| compound | symmetry | system | method | remark | result |
|---|---|---|---|---|---|
| a-GaZnO (Ga:Zn = 1:5) | - | Zn atom (with a share of the trapped electrons; neighbours O at 2.03, 2.04 and 2.08 Å; nearest metal Ga at 2.48 Å; 2.61 Å from the defect) at interstitial H (charge -1; as a hydroxyl; nearest metals Zn at 2.4 Å, Zn at 2.5 Å, Zn at 2.5 Å, Zn at 2.6 Å and Ga at 2.8 Å) | LAK on r²SCAN geometries | such values missed their lab check; a learned potential made the glass; metals trap two of the electrons, and in HSE06 such forms are almost never as stable as charge +1; includes a lasting rearrangement of the glass | C_Q(⁶⁷Zn) -17.2 MHz; ηQ 0.62 |
| hydrogen-passivated silicon (110) surface outside the reaction site | - | reaction GeCl4(g) → GeCl3* + Cl* (dissociative adsorption) at two top atoms that face each other across a trough (bare Si and bare Si), 1.25 nm² surface cell | transition-state theory on HSE06-D3(BJ)//r²SCAN+rVV10 | r2SCAN+rVV10 missed its lab check on barriers | log₁₀ of the first-order rate constant for reaction from the adsorbed state, in s⁻¹, at 1000 °C 12.5 |
| a-InZnO (In:Zn = 5:1) | - | O atom (of a hydroxyl; neighbours In at 2.10 Å (which has 5 O), In at 2.23 Å (5 O), In at 2.36 Å (6 O); H at 1.018 Å; 1.02 Å from the defect) at an O vacancy holding two H (charge +2; as one H on metal and a hydroxyl; the missing O was bonded to 2 In and 1 Zn; nearest metals Zn at 1.9 Å, In at 2.3 Å, In at 2.5 Å, Zn at 2.7 Å and In at 3.4 Å) | LAK on r²SCAN geometries | such values missed their lab check; a learned potential made the glass; the sign means little, as η is near 1 | electric quadrupole coupling constant C_Q of the O-17 nucleus -3.80 MHz; ηQ 0.80 |
| antiferrodistortive TiSrO3 | - | aluminum replacing titanium (Al_{Ti}), spin magnetic moments of 1 and 0 μB in charge states 0 and -1, respectively | DD-r²SCAN | one charge is never the lowest (negative U); depends on the cell's size; may include a distortion of the host itself | mass-weighted displacement ΔQ between charge states 0 and -1 3.09 amu^½ Å; max. atomic displacement, 0/-1 0.17 Å |
| Ir_Zr in ZrSi2(021) (Si-terminated, site depth 4.6 Å) | - | c < a < b setting | BEEF-vdW on rescaled rev-vdW-DF2 geometries | the same calculation in rev-vdW-DF2 missed its lab check on pure metals | Ir_Zr defect formation energy with chemical potentials from solid Ir and solid Zr 2.72 eV |
| α-cristobalite SiO2(101) surface with 4.9 single silanol groups/nm² | - | reaction O-BH2* + H2O → O-BH(OH)* + H2 (co-reactant's ligand exchange; following O-H* + BH3 → O-BH2* + H2; the grafted B is bonded to one O of the surface), 1.63 nm² supercell | r²SCAN+rVV10 | charges from the smooth valence density | q_Bader(reacting B) at the TS 2.12 e |
| the product complex of the gas-phase ligand exchange Ir(acac)3 + AlH3 → IrH(acac)2 + AlH2(acac) | - | singlet; acac: acetylacetonate | PW6B95-D3(BJ)//ωB97X-D3(BJ) | not checked against measurements | ΔH_298 with respect to the isolated reactants -285.5 kJ mol⁻¹ |
| β-Si3N4(10-10) with 4.5 NH2 and 4.5 NH per nm², after adsorbing 6.0 HCl per nm² | - | removal of one surface atom as SiCl4(g), 1.32 nm² cell | HSE06//r²SCAN+rVV10 | not checked against measurements; an upper bound | removal energy at the easiest site found, with any ligands taken from the surface 2.54 eV |
| rutile SnO2 | P42/mnm | Pt on Sn's site | r²SCAN with HSE06 band edges | - | zero-phonon energy for electron capture at a centre of charge +1 1.63 eV; Franck–Condon relaxation energy on electron trapping by the +1 charge state 0.58 eV; mean phonon energy ħω for electron capture at q = +1 80 meV; lower bound on the Huang–Rhys factor S for electron capture in charge state +1 7.3; classical barrier for nonradiative electron capture in the +1 charge state 0.47 eV; spectral width of the emission at T = 300 K (e⁻ capture, initial q = +1) 0.53 eV |
| bare Si0.5Ge0.5(100), with buckled dimers (p(2×2)) | - | F atom (in BF2; bonded to B; one of 2 alike) of reacted BF3 (split into BF2 (on Ge) and F (on Si)), coverage 0.82 per nm² | PBEsol ΔSCF on r²SCAN+rVV10 geometries | its lab check passed, but had no case like this; one random arrangement of the alloy; other products may be lower | F 1s binding energy (referenced to the vacuum level of the adsorbate-free surface, calibrated to one measured line) 692.00 eV |
| orthorhombic Si2N2O | Cmc2_1 | fluorine replacing oxygen (F_{O}), μ_tot(q = 0) = 1 μB, μ_tot(q = -1) = 0 μB, q = -1 in a metastable atomic configuration | DD-r²SCAN + one-dimensional multiphonon theory with HSE06 coupling | one charge is never the lowest (negative U); such values missed their lab check badly, and real capture can be far faster | direct multiphonon electron capture cross-section at 300 K, charge state 0 1.3e-15 cm² |
| Ge4SeS3 | P-1 | Ni on Ge's site, an ordered alloy, on the 2i site with 3 S neighbours at a mean 2.44 Å | r²SCAN+rVV10 with HSE06 band edges | this method missed its lab check | most positive stable charge 0.00 e; lowest stable net charge -2 e |
| P-doped 2H-MoSe2 (P63/mmc) with 1% of Se sites substituted (3.2×10²⁰ cm⁻³) | - | bulk layered structure, periodically repeated neutral impurities, r2SCAN+rVV10 lattice of the pure host, spin-orbit coupling not included | LAK on r²SCAN+rVV10 geometries | not checked against measurements | Fermi-surface spectral weight of the unfolded band 64 %; fraction of the band's weight on phosphorus at the Fermi surface 7.2 %; replaced-atom character of the undoped band at the Fermi surface 0.3 % |
| reaction H3PO4 + Al(OH)2(OAlCl2(H2O))(H2O) ⟶ P(O)(OH)2(OAlCl2(H2O)) + Al(OH)3(H2O) (aqueous) | - | in pure water, 1 M undissociated molecules, continuum solvation only | r²SCAN-D4/SMD//B3LYP-D4 | checked against only a few measurements | Gibbs free energy of reaction at 25 °C 11.0 kJ mol⁻¹ |
| Mg in fcc Rh (at the Σ3 (112)[1-10] STGB) | - | substitutional at Rh site, 5.65 solute atoms/nm² | PBEsol + Landauer transport | the same calculation in r2SCAN missed its lab check on pure metals' clean boundaries; the solute changed the boundary's structure; may not be converged | solute-induced increase in specific grain boundary resistance 0.231 fΩ m²; areal resistance 0.617 fΩ m²; 1 − T̄ (T̄ = mean electron transmission probability) 58.6 %; Landauer–Büttiker conductance per unit area 0.9506 ×10¹⁵ S/m² |
| w-AlN | - | vacancy-silicon pair (V_{Al}–Si_{Al}), μ_tot(q = +2) = 2 μB, μ_tot(q = +1) = 3 μB, q = +2 in a metastable atomic configuration | HSE06 | may be a broken-symmetry spin state; the spin is unsure; the pair isn't bound at some charges; such energies were too low in their lab check | photon energy of vertical emission on electron capture at charge +2, if radiative 4.74 eV; E_abs for hole photoemission to the valence band from q = +2 (vertical) 0.85 eV |
| isolated Cu adatom at the A-type step (square microfacet) of Pd(111) | - | - | transition-state theory on PBEsol | the same calculation in r2SCAN+rVV10 missed its lab check on barriers; the prefactor is assumed, and may be tenfold off | rate constant k(25 °C) per path for descent of the step by the exchange mechanism 11000 s⁻¹; rate constant k(100 °C) per path for descent of the step by the exchange mechanism 530000 s⁻¹; rate constant k(250 °C) per path for descent of the step by the exchange mechanism 4.2e+07 s⁻¹; rate constant k(400 °C) per path for descent of the step by the exchange mechanism 4.8e+08 s⁻¹ |
| amorphous indium tin oxide (In:Sn = 5:1 in atomic ratio) with interstitial hydrogen | - | 155-atom model no. 2 | HSE06 + transition-state theory with r²SCAN prefactors | a learned potential made the glass; the activation energy is too high, to judge by measurements on In-Ga-Zn oxides | log₁₀ Dq (cm² s⁻¹), q = +1, at 100 °C -20.7; log₁₀ Dq (cm² s⁻¹), q = +1, at 200 °C -16.7; log₁₀ Dq (cm² s⁻¹), q = +1, at 300 °C -14.2; log₁₀ Dq (cm² s⁻¹), q = +1, at 400 °C -12.4 |
| C₃≡Si• centre near the nitrided SiO2/4H-SiC interfaces on the polar faces | - | 0.7 Å into the 4H-SiC from interface 1, the Si face, (0001), of 4H-SiC against nitrided SiO2, total charge 0, reaction: Si-H + NH3 → Si-NH2 + H2 | r2SCAN | one path at one site in one model; an end point may not be fully relaxed; only H's modes are counted; not checked against measurements | zero-point energy contribution to the forward reaction barrier for hydrogen (¹H) -0.163 eV; ZPE(TS) − ZPE(initial state), D isotope -0.115 eV; ΔE_ZPE,rev (H) -0.068 eV; zero-point energy correction to the reverse barrier for deuterium -0.048 eV; ZPE correction to ΔE_rxn with ordinary hydrogen (protium) -0.095 eV; ΔE_ZPE (reaction, D) -0.067 eV |
| 3C-SiC(001) (2×1), H-covered apart from the site | - | reaction SiHCl(g) → SiHCl* (addition to dangling bonds; the Si atom bridges the two sites) at the two atoms of one dimer (bare Si and bare Si), 1.52 nm² surface cell | HSE06-D3(BJ)//r²SCAN+rVV10 | not checked against measurements | E(product, best site found) − E(separated reactants) -3.67 eV |
| wurtzite Al0.75Sc0.25N with 2.08% Mg and 2.08% Zr on the cation sublattice | - | zero stress, one Al34Sc12ZrMgN48 SQS supercell, coherent switching path through the planar layered-hexagonal structure | HSE06 on r²SCAN+rVV10 geometries | - | calculated energy band gap (at the transition state) 3.1 eV |
| reaction MoH2(EtCp)2* → MoH(EtCp)2* + H* on Mo(110) precovered with 9.1 O per nm² | - | surface cell area 1.75 nm² | harmonic transition-state theory on optB88-vdW//rev-vdW-DF2 | the same calculation in rev-vdW-DF2 missed its lab check on clean surfaces' barriers; an adsorbate's ring lies on the surface, and has nearly left its metal; may be too fast, as any rise to the separated fragments isn't counted | decadic logarithm of the forward rate coefficient in s⁻¹ at 200 °C 10.2; decadic logarithm of the forward rate coefficient in s⁻¹ at 300 °C 10.7; decadic logarithm of the forward rate coefficient in s⁻¹ at 400 °C 11.0 |
| one H atom on free-standing graphene with a trivacancy | - | - | r²SCAN+rVV10 | r2SCAN+rVV10 missed the one such barrier measured; the atom falls into the opening, which then holds it; leaving the opening costs more | activation energy for crossing the sheet from the site where it lands 0.00 eV |
| α-GaN | - | vacancy-iron pair (V_{N}–Fe_{Ga}), μ_tot(q = +3) = 5 μB, μ_tot(q = +2) = 4 μB, q = +2 in a metastable atomic configuration | r2SCAN | one charge would lose its carrier to a band; such values missed their lab check | ħΩ (charge +3, +3/+2 configuration coordinate) 18 meV; Franck–Condon energy EFC in final charge state +2, from the ground-state geometry of initial charge state +3 1.04 eV; Huang–Rhys factor in charge state +2, starting from the geometry of charge state +3 49; ħΩ (charge +2, +3/+2 configuration coordinate) 19 meV; spectral width of the emission at T = 0 K (e⁻ capture, initial q = +3) 0.38 eV |